| Compound | Functional | r(Ge–C) for the bond formed in the first product [Å] | Mayer bond order of the new Ge-C bond in the first product | Hirshfeld partial charge on the Ge atom of the first product [e] | r(Al–Cl) for the bond formed in the second product [Å] | Mayer bond order (MBO) of the newly formed Al–Cl bond in the second product | Hirshfeld atomic charge of Al in the second reaction product [e] |
|---|---|---|---|---|---|---|---|
| homogeneous gas reaction in which GeCl2(CH3)2 and Al(CH3)3 swap ligands to yield GeCl(CH3)3 and Al(CH3)2Cl | ωB97X-D3(BJ) | 1.94 | 1.07 | 0.42 | 2.11 | 1.14 | 0.58 |